DFT results

tetragonal Zr2FePdBi2 [I-42d], (110) face, terminated by Zr2FePdBi2 over Zr2FePdBi2, from the bulk band edges | DFT (r2SCAN) | E_vac − E_VBM 4.0 eV
orthorhombic CaAlO(BO3) [Ccc2], (110) face, terminated by Ca over O and B, from the bulk band edges | hybrid DFT (HSE06) | E_vac − E_VBM 6.7 eV
tetragonal barium zirconium oxide [I4/mcm], (001) face, terminated by BaO over ZrO2, from the bulk band edges | hybrid DFT (HSE06) | E_vac − E_VBM 4.6 eV
SrRhTeO6 [P-31c], (10-10) surface, ending in Te (out of RhTe) over half a plane of O, half a plane of O, Rh (out of RhTe) and Sr2O4, from the bulk band edges | DFT (r2SCAN) | E_vac − E_VBM 5.6 eV
Ca2ZrO4 [Pbam], (110) surface, ending in Ca over O, from the bulk band edges | hybrid DFT (HSE06) | E_vac − E_VBM 5.2 eV
Ag2S [Cmcm], (010) surface, ending in S over Ag, from the bulk band edges | DFT (r2SCAN) | E_vac − E_VBM 6.1 eV
hexagonal Rb3V2Br9 [P63/mmc], (0001) face, terminated by Rb over 3 Br, from the bulk band edges | r²SCAN+U+rVV10 | E_vac − E_VBM 6.0 eV
orthorhombic CsCu2Br3 [Cmcm], (131) face, terminated by Cu over Br, from the bulk band edges | hybrid DFT (HSE06) | E_vac − E_VBM 5.7 eV
cubic ErPtSb [F-43m], (311) face, terminated by half a plane of Er over Sb, from the bulk band edges | hybrid DFT (HSE06) (remark: 4f levels left out) | E_vac − E_VBM 3.2 eV
monoclinic potassium indium pyrophosphate [P21/c], (110) face, terminated by O over half a plane of K2O2 and K, from the bulk band edges | hybrid DFT (HSE06) | E_vac − E_VBM 8.1 eV
orthorhombic Bi3NbO7 [C2221], (001) face, terminated by O over O and BiNb, from the bulk band edges | DFT (r2SCAN) | E_vac − E_VBM 5.9 eV
SrCo(AsO4)(OH) [P212121], (110) surface, ending in O over O, Sr and AsO2, from the bulk band edges | hybrid DFT (HSE06) | E_vac − E_VBM 6.9 eV